Formula  System  Method  Remark  Quadrupole interaction constant C_Q of the ⁷¹Ga nucleus [MHz]  Electric field gradient asymmetry parameter
non-crystalline Ga-Zn oxide of metal composition Ga:Zn = 5:1  Ga atom (bonded to 5 O at 1.83 to 2.10 Å), sample 8, generated by quenching, no defect introduced  DFT (r2SCAN)  such values missed their lab check; a learned potential made the glass; the sign means little, as η is near 1  23.8  0.97